DFT results

r2SCAN meta-GGA gives Ti4Nb4Mo4Co3Cu in P-43m (remark: doubtful: it includes the strain energy of another functional's geometry) an alloy formation enthalpy from the F-43m parent compounds TiNbMoCo and TiNbMoCu of 12.85 meV per atom.